According to rev-vdW-DF2, MoS2 [P6_3/mmc] (polytype 2H, tensile axis [2-1-10], other σij = 0) (remark: not checked against measurements; the structure may change to another form before the highest stress) has an engineering tensile strain at the peak stress of 19.7 %. According to RPBE, Pd2Al3 [P-3m1] (D513 structure, in tension along [0001], other stresses relaxed) (remark: not checked against measurements) has an engineering tensile strain at the peak stress of 16.1 %. At the PBEsol level, In [I4/mmm] (body-centred tetragonal structure, in tension along [001], other stresses relaxed) (remark: not checked against measurements; in r2SCAN the structure is unstable, or nearly so, even before it's strained; earlier instabilities weren't tested) shows an engineering tensile strain at the peak stress of 40 %. At the r2SCAN level, PtAl2 [Fm-3m] (fluorite-type structure, in tension along [100], other stresses relaxed) (remark: not checked against measurements; in r2SCAN an instability sets in before the peak) shows an engineering tensile strain at the peak stress of 55 %. At the rev-vdW-DF2 level, C [P6_3/mmc] (graphitic phase, under uniaxial tensile stress along [10-10]) (remark: not checked against measurements) shows an engineering tensile strain at the peak stress of 20 %. According to RPBE, SiO2 [P3_121] (α-quartz structure, uniaxial tension along [2-1-13], all other stress components relaxed) (remark: not checked against measurements; the indices depend on the axes' setting, which may be turned 180° about c from the usual one; the crystal gives way abruptly) has an engineering tensile strain at the peak stress of 27.5 %. At the r2SCAN level, BaTiO3 [P4mm] (tetragonal perovskite structure, in tension along [100], other stresses relaxed) (remark: not checked against measurements; in r2SCAN the structure is unstable, or nearly so, even before it's strained; earlier instabilities weren't tested) shows an engineering tensile strain at the peak stress of 25 %. At the r2SCAN level, RuAl [Pm-3m] (stretched along [221], otherwise unconstrained) (remark: not checked against measurements; run without spin, though a magnetic state lies lower at the highest stress; in r2SCAN an instability sets in before the peak) shows an engineering tensile strain at the peak stress of 17.5 %. At the PBEsol level, Ir [Fm-3m] (stretched along [111], otherwise unconstrained) (remark: not checked against measurements; in r2SCAN an instability sets in before the peak) shows an engineering tensile strain at the peak stress of 17.5 %.